DFT results

| Crystal | Symmetry | Case | Functional | Result | experiment |
|---|---|---|---|---|---|
| gallium sulfide GaS | - | 2D form | DFT-PBEsol | a-axis length 3.594 Å; z_max − z_min of the atomic positions 4.641 Å | - |
| trigonal Te | P3221 | - | PBE+D3(BJ) | a-axis length 4.311 Å; lattice parameter c 5.975 Å | a = 4.45, c = 5.88 Å (A8) |
| rock-salt GeC | Fm-3m | - | DFT-r2SCAN | a-axis length 4.344 Å | - |
| orthorhombic ordered Mg0.6Zn0.4O | Immm | Ga-for-Zn substitution (Ga_{Zn}), site fraction 1/10 | DFT-PBE | a-axis length 3.047 Å; unit-cell parameter b 4.297 Å; lattice parameter c 15.20 Å; average distance from the impurity site to the 6 nearest atoms 2.077 Å; lattice volume change on a per-atom basis 1.104 % | - |
| In2GaAlP4 | R3m | - | DFT-PBE | a-axis length 4.052 Å; lattice parameter c 39.79 Å | - |
| orthorhombic ordered Hf0.5Zr0.5O2 | Cmmm | - | DFT-PBE | a-axis length 6.906 Å; unit-cell parameter b 6.918 Å; lattice parameter c 3.251 Å | - |
| tetragonal Mo6IrCu intermetallic | P4/mmm | W-for-Mo substitution (W_{Mo}) (next to 4 Ir and 8 Mo), 4.17% W-doped | DFT-PBE | a-axis length 3.925 Å; lattice parameter c 7.869 Å; average distance from the impurity site to the 12 nearest atoms 2.795 Å; lattice volume change on a per-atom basis 0.049 % | - |
| Cu2Al3 | P-3m1 | - | DFT-PBEsol | a-axis length 4.091 Å; lattice parameter c 4.978 Å; calculated density 4.789 g/cm^3; mean nearest-neighbour distance 2.452 Å; min. internuclear distance 2.443 Å | a = 4.106, c = 5.094 Å (τ3) |
| orthorhombic Mg2SiO4 | Pbam | - | DFT-PBEsol | a-axis length 5.005 Å; unit-cell parameter b 8.781 Å; lattice parameter c 2.815 Å; calculated density 3.777 g/cm^3; mean nearest-neighbour distance 1.869 Å; min. internuclear distance 1.758 Å | Mg2SiO4 (phase not stated): density = 3.21 g/cm³ (orthorhombic) |
| Li2TaNbO6 | R3 | - | DFT-PBE | a-axis length 5.189 Å; lattice parameter c 13.96 Å | - |
| hexagonal zinc telluride ZnTe | P6422 | - | DFT-r2SCAN | a-axis length 4.297 Å; lattice parameter c 9.715 Å | - |
| trigonal lithium titanium sulfide LiTi3S6 | P-3m1 | vanadium-for-Ti substitution (site 1 of 2), site fraction 1/12 | PBE+D3(BJ) | a-axis length 3.363 Å; lattice parameter c 17.12 Å; average distance from the impurity site to the 6 nearest atoms 2.406 Å; lattice volume change on a per-atom basis -0.287 % | - |
| trigonal hafnium tantalum carbide HfTa2C3 | P-3m1 | - | DFT-PBE | a-axis length 3.205 Å; lattice parameter c 7.847 Å | - |
| delafossite InAgO2 | - | Mg-for-In substitution (Mg_{In}), 14.3% Mg-doped | DFT-PBEsol | a-axis length 3.249 Å; lattice parameter c 18.69 Å; average distance from the impurity site to the 6 nearest atoms 2.115 Å; lattice volume change on a per-atom basis -2.513 % | - |
| cubic HfSiO4 | F-43m | Al-for-Hf substitution (Al_{Hf}), site fraction 1/4 | DFT-PBEsol | a-axis length 8.082 Å; average distance from the impurity site to the 4 nearest atoms 1.748 Å; lattice volume change on a per-atom basis -4.263 % | - |
| trigonal SiGe5C6 | P31m | - | DFT-r2SCAN | a-axis length 5.515 Å; lattice parameter c 5.494 Å | - |
| 2H-SiC | P63mc | P-for-Si substitution (P_{Si}), -0.75% (0001) epitaxial strain, dopant fraction 1/18 | DFT-PBEsol | a-axis length 3.052 Å; lattice parameter c 5.062 Å; average distance from the impurity site to the 4 nearest atoms 1.819 Å; lattice volume change on a per-atom basis -0.175 % | - |
| CsY intermetallic | - | thin (10-10)-oriented layer, thickness ≈ 8 Å | DFT-PBEsol | a-axis length 3.726 Å; unit-cell parameter b 21.40 Å; mean nearest-neighbour distance 3.488 Å; z_max − z_min of the atomic positions 8.290 Å | - |
| GeSb2SeTe3 | - | P substituting for Te (next to 3 Ge and 3 Sb) in a sheet, 1 in 12 | DFT-PBEsol | a-axis length 4.097 Å; z_max − z_min of the atomic positions 10.66 Å; average distance from the impurity site to the 6 nearest atoms 2.928 Å; change in the in-plane area per atom -2.054 % | - |
| trigonal MoTaSSe3 | P3m1 | P-for-Se substitution (P_{Se}) (site 2 of 3), 16.7% P-doped | r²SCAN+D3(BJ) | a-axis length 3.344 Å; lattice parameter c 12.62 Å; average distance from the impurity site to the 3 nearest atoms 2.442 Å; lattice volume change on a per-atom basis -1.245 % | - |
| triclinic LaBN2 | P-1 | O-for-N substitution (O_{N}) (site 5 of 6), site fraction 1/12 | DFT-PBEsol | a-axis length 6.535 Å; unit-cell parameter b 6.864 Å; lattice parameter c 7.777 Å; mean distance between the dopant and the closest atom 1.409 Å; lattice volume change on a per-atom basis -0.152 % | - |
| monoclinic GaInPAs | Pm | - | DFT-PBEsol | a-axis length 5.750 Å; unit-cell parameter b 4.068 Å; lattice parameter c 8.175 Å; calculated density 5.044 g/cm^3; mean nearest-neighbour distance 2.426 Å; β (conventional cell) 90.15 ° | - |
| rhombohedral calcium phosphide Ca2P | R-3m | O-for-P substitution (O_{P}), 8.33% O-doped, under -1% (0001) epitaxial strain | DFT-PBE | a-axis length 4.122 Å; lattice parameter c 20.20 Å; average distance from the impurity site to the 6 nearest atoms 2.562 Å; lattice volume change on a per-atom basis -1.859 % | - |
| orthorhombic Zr3SiO8 | Cmmm | - | DFT-r2SCAN | a-axis length 6.628 Å; unit-cell parameter b 6.645 Å; lattice parameter c 6.261 Å | - |